First-principles data

[r2SCAN+rVV10] orthorhombic ScOBr [Pmmn, No. 59]: effective mass of holes in the b direction = 0.70 m_0, hole effective mass along a = 2.9 m_0
[r2SCAN] Sc2IrAl3 [P63/mmc]: free-carrier plasma frequency = 2.16 eV, Fermi velocity vF (rms) = 3.62 ×10⁵ m/s, ρλ = 40.7 ×10⁻¹⁶ Ω m², min. plasma freq. = 1.69 eV, maximum plasma frequency = 2.87 eV, resistivity–mean free path product along the best axis = 24.5 ×10⁻¹⁶ Ω m²